free-standing (111) slab of cubic (Fm-3m) HfO2 with 8 cation layers, bare, held to its symmetry / r2SCAN+rVV10 (remark: not checked against measurements) / E(parent bulk) − E(monoclinic P21/c bulk) 203.1 meV per cation
freestanding (110)-oriented tetragonal ZrO2 (P42/nmc) thin film with a thickness of 6 cation layers, indexed on a 3.6 × 3.6 × 5.2 Å cell, with 2 NH3 taken up on each face per 26 Å² cell / r2SCAN+rVV10 (remark: not checked against measurements) / E(parent bulk) − E(monoclinic P21/c bulk) 60.9 meV per cation
Pca2_1 Hf0.5Zr0.5O2 (100) slab in vacuum (4 cation layers), polar axis c, Hf and Zr in alternate planes, in-plane lattice relaxed, with areas as cut, bare, faces named by its polarization as cut / r2SCAN+rVV10 (remark: not checked against measurements) / E(parent bulk) − E(monoclinic P21/c bulk) 38.7 meV per cation